{"compound": "ferroelectric Pca2_1 Hf0.5Zr0.5O2(111) film sandwiched between Ru(0001) electrodes under short-circuit conditions", "system": "6 cation planes thick, ordered alloy, hcp Ru strained to fit the film, abrupt single-domain model, polarization counted from cubic fluorite, with Sc in place of all the outermost cations and 1/2 O removed for each outermost cation at its top interface, polarized away from the top interface", "method": "r²SCAN+rVV10", "remark": "not checked against measurements", "ratio of the out-of-plane polarization in the middle of the film to that of the bulk [%]": 93}
{"compound": "short-circuited TiN(111)/Pca2_1-Hf0.5Zr0.5O2(001)/TiN(111) heterostructure with each electrode terminated by its Ti plane", "system": "8 cation planes thick, ordered alloy, rock-salt TiN strained to fit the film, abrupt single-domain model, polarization counted from cubic fluorite, with 1/2 H added for each outermost cation at its top interface, polarized toward the top interface", "method": "r²SCAN+rVV10", "remark": "not checked against measurements", "ratio of the out-of-plane polarization in the middle of the film to that of the bulk [%]": 107}
{"compound": "ferroelectric Pca2_1 Hf0.5Zr0.5O2(001) film sandwiched between Mo(110) electrodes under short-circuit conditions", "system": "8 cation planes thick, ordered alloy, bcc Mo strained to fit the film, abrupt single-domain model, polarization counted from cubic fluorite, with W in place of the metal of the electrode's first plane at its top interface, polarized away from the top interface", "method": "r²SCAN+rVV10", "remark": "not checked against measurements", "ratio of the out-of-plane polarization in the middle of the film to that of the bulk [%]": 101}
{"compound": "ferroelectric Pca2_1 ZrO2(001) film sandwiched between W(110) electrodes under short-circuit conditions", "system": "8 cation planes thick, bcc W strained to fit the film, abrupt single-domain model, polarization counted from cubic fluorite, with 1/2 N added for each outermost cation at its top interface, polarized away from the top interface", "method": "r²SCAN+rVV10", "remark": "not checked against measurements", "ratio of the out-of-plane polarization in the middle of the film to that of the bulk [%]": 107}
{"compound": "MFM capacitor at 0 V (ferroelectric: Pca21 Hf0.5Zr0.5O2 (111), both electrodes: Pt (111))", "system": "6 cation planes thick, ordered alloy, fcc Pt strained to fit the film, abrupt single-domain model, polarization counted from cubic fluorite, with 1/2 N added for each outermost cation at its top interface, polarized toward the top interface", "method": "r²SCAN+rVV10", "remark": "not checked against measurements; an electrode reconstructed", "ratio of the out-of-plane polarization in the middle of the film to that of the bulk [%]": 91}
{"compound": "a shorted capacitor of tetragonal (P4mm) KNbO3 (001) between VN(001) electrodes", "system": "16 cation planes thick, ending in NbO2 below and KO above, rock-salt VN strained to fit the film, started as one domain, polarized away from the top interface", "method": "r²SCAN+rVV10", "remark": "not checked against measurements; carriers spilled into the film in r2SCAN+rVV10, so barriers and fields reflect a pinned band edge, not the interface", "ratio of the out-of-plane polarization in the middle of the film to that of the bulk [%]": 98}
{"compound": "(0001)-oriented wurtzite Ga0.67Sc0.33N between shorted (111)-oriented copper electrodes", "system": "8 cation planes thick, ordered alloy with zigzag chains of the rarer cation, fcc Cu strained to fit the film, abrupt single-domain model", "method": "r²SCAN+rVV10", "remark": "not checked against measurements", "ratio of the out-of-plane polarization in the middle of the film to that of the bulk [%]": 100}
{"compound": "shorted capacitor of wurtzite Al0.67Sc0.33N (0001) on Mo(110) and under Ru(0001)", "system": "8 cation planes thick, ordered alloy with zigzag chains of the rarer cation, bcc Mo and hcp Ru strained to fit the film, abrupt single-domain model, polarized away from the top interface", "method": "r²SCAN+rVV10", "remark": "not checked against measurements", "ratio of the out-of-plane polarization in the middle of the film to that of the bulk [%]": 99}
{"compound": "a shorted capacitor of polar (Pca21) Hf0.5Zr0.5O2 (001) between RuAl(110) electrodes", "system": "8 cation planes thick, ordered alloy, CsCl-type RuAl strained to fit the film, abrupt single-domain model, polarization counted from cubic fluorite, with 1/2 H added for each outermost cation at its top interface, polarized toward the top interface", "method": "r²SCAN+rVV10", "remark": "not checked against measurements", "ratio of the out-of-plane polarization in the middle of the film to that of the bulk [%]": 103}